{"compound": "Cr3PdN", "space_group": "Pm-3m", "system": "O substituting for N, 25% O", "method": "DFT-PBEsol", "remark": "not the ground state; doubtful", "a [angstrom]": 3.789, "mean distance between the dopant and its 6 nearest neighbours [angstrom]": 1.919, "relative change in volume per atom [%]": 0.240}
{"compound": "LaZnSi", "space_group": "I-4m2", "system": "(100) surface, 6.3 Å film", "method": "r²SCAN+SOC", "remark": "doubtful: it includes the strain energy of another functional's geometry", "surface formation energy [J/m2]": 1.33}